Simulation summary

## Ta₈NbV₅ [Pm], -2% uniaxial strain along [100]
DFT (r2SCAN) results
longest Nb–neighbour distance in the first coordination sphere: 2.865 Å
strain averaged over the two transverse directions: 0.858 %

## ScTaMoIr [F4̄3m]
r²SCAN+SOC results
near-Fermi-level density of states (DOS, window half-width ≈ 0.2 eV): 0.909 states/eV per atom

## PbH3BrClF [Pnma]
DD-RSH-CAM results
calculated smallest direct gap: 6.035 eV

## COS [R3m]
DFT (LDA) results
calculated smallest direct gap: 4.440 eV

## LaPd4Zn [F-43m]
DFT (r2SCAN) results
near-Fermi-level density of states (DOS, window half-width ≈ 0.2 eV): 0.385 states/eV per atom
relative energy vs. the Cmmm polymorph: 128.1 meV atom⁻¹

## TiWS₂Se₂ [P3̄m1], -0.5% biaxial strain in the (0001) plane
HISS results
calculated band gap: 0.00 eV

## β-cristobalite SiO₂ [I4̄2d], +2.25% shear strain between [100] and [001]
SG4 results
remark: doubtful
hole effective mass (harmonic mean over directions): 2.743 m0

## Sc₂Sb₄O₈BrCl [I4/mmm]
rSCAN results
average volume per atom: 15.0 Å³ per atom

## Ti₃Co₃NiPtAl₂ [Cm], -3.6% uniaxial strain along [010]
DFT (r2SCAN) results
average volume per atom: 13.1 Å³ per atom

## Sr₂PtZn₃Ga₄ [P4̄m2]
MS-B86bl results
calculated band gap: 0.00 eV

## V6TeSe [P3], at 6 GPa
BLYP results
near-Fermi-level density of states (DOS, window half-width ≈ 0.4 eV): 0.629 states/eV per atom

## Mg₂SnZnSe₄ [C2/m]
DFT (PBEsol) results
average volume per atom: 21.4 Å³ per atom